formula & symmetry & system & method & remark & result \\
\hline
MgPb₂Sn₃Te₅Se & #8 & - & HSE06 hybrid DFT & - & calculated minimum direct band gap 1.044 eV \\
MoCl₄ (molybdenum tetrachloride) & #65 & - & HSE06 hybrid DFT & doubtful & calculated bandgap 1.08 eV \\
ZnHgSeTe & #156 & - & DFT (PBEsol) & - & E_form -0.32 eV/atom \\
Co₄P₄Se₃S & #146 & - & PET-OMat-S (machine-learned potential) & - & lowest optical phonon frequency at Γ (imaginary shown as negative) 151.0 cm⁻¹ \\
FeNi4Zn3 & P4/mmm & - & DFT (PBEsol) & - & total magnetic moment per atom 0.41 Bohr magnetons per atom \\
CoAl5 & P-3m1 & - & r2SCAN+SOC & - & electronic density of states near the Fermi level (within about 0.2 eV) 0.403 states/eV per atom; largest atomic spin magnetic moment 0.913 μ_B; largest magnitude of the atomic orbital moment μ_L 0.035 μ_B \\
CoPtPdNi₅ & #123 & - & MS0 & - & calculated bandgap 0.00 eV \\
C₄H₅F₃O₃ & #2 & at 6 GPa & HSE06+D3 & - & calculated minimum direct band gap 6.764 eV \\
MnFe₃Al₂ & #65 & at 8 GPa & DFT (PBEsol) & - & V/N 10.8 Å^3/atom \\
WPt₂S₄Se₂ & #156 & - & MS-PBEl & - & reflectance at 589 nm 37.90 %; refractive index at a wavelength of 589 nm 3.434; k at 589 nm 1.568; refractive index at a wavelength of 193 nm 2.293; k at 193 nm 1.762 \\
C12H24MnN6O2S4 & P21/c & - & MVS & - & largest atomic spin magnetic moment 4.542 μ_B \\
Ba₂Sc₂S₅ & #46 & - & HSE06 hybrid DFT & - & calculated minimum direct band gap 2.488 eV \\
ε-dititanium nitride & - & - & SG4 & - & electronic density of states near the Fermi level (within about 0.2 eV) 0.476 states/eV per atom \\
Cs₂AgAuTe₂ & #187 & - & DFT (PBEsol) & without LO-TO splitting & maximum zone-center phonon frequency (no LO-TO splitting) 145 cm⁻¹ \\
MnAg₃Se₄ & #121 & spins alternating (101) planes & r2SCAN meta-GGA & - & total magnetic moment per atom 0.00 Bohr magnetons per atom \\
Pt₃TeS₃Se₂ & #156 & -3% biaxial strain in the (0001) plane & M06-SX & doubtful & calculated bandgap 0.59 eV \\
InB₄P₂As₃ & #44 & - & vdW-DF & - & electronic density of states near the Fermi level (within about 0.2 eV) 0.148 states/eV per atom \\
Cs₄RbKSb₂ & #187 & - & DFT-LDA & doubtful: the gap is so narrow that the bands may be inverted & conduction-band effective mass 0.16 m_0 \\
CoAgNi₆ & #10 & - & SevenNet-l3i5 (machine-learned potential) & - & V/N 11.8 Å^3/atom \\
CH₃F & #14 & at 2 GPa & GW (G₀W₀@r2SCAN) & doubtful: the cells may differ in a second way, such as a distortion that only some of them made, so their differences needn't come from the stated change & calculated minimum direct band gap 11.57 eV \\
SnZnSe₂ & #123 & - & r2SCAN meta-GGA & - & E_form -0.38 eV/atom \\
LaScGeN₂O₂ & #156 & - & MS-PBEl & doubtful & hole eff. mass (directional harmonic avg.) 1.570 m_0 \\
CoCu₁₁ & #12 & +4.5% biaxial strain in the (010) plane & SevenNet-0 (machine-learned potential) & - & V/N 12.4 Å^3/atom \\
Ir₃Cu₇ & #8 & - & vdW-DF-C09 & doubtful: it includes the strain energy of another functional's geometry & E_form 0.11 eV/atom \\